Computed values

## HfNb<sub>2</sub>Si<sub>2</sub>, (100)-oriented film, slab thickness of about 10 Å, surface indexed in the ordered cell
mBEEF results
electronic DOS in a window of about ±0.2 eV centered on the Fermi energy: 0.706 states/eV per atom

## Sn2Te5 (space group C2/m), (100) surface, 11.7 Å film
LDA results
calculated band gap: 0.76 eV

## (0 0 1)-oriented Ag<sub>2</sub>GeK<sub>2</sub>Se<sub>4</sub> surface (space group Fddd), 10.7 Å thick film
r²SCAN results
surface energy per unit area: 0.21 J m-2

## (11-20)-oriented AuBa<sub>2</sub>N surface (space group R3m), 4.0 Å thick film
r²SCAN results
ionization potential: 2.75 eV